First-principles data

Within LC-ωPBE-D3(BJ)/SMD//B3LYP-D4, the cleavage of the In–N bond by aqueous HF2⁻ in the In(OH)2(H2O)-NHIn(OH)2(H2O) cluster model of InN (with 3 extra explicit water molecules and 1 M etchant, route where the new group first attaches to the metal) (remark: this method missed its lab check; includes the metal's uptake of water; the metal may hold too few waters; forms with a further bridge, which can be much lower, were left out) is found to have a G_rel of the product complex (25 °C, reference: infinitely separated reactants) of -44.7 kJ/mol.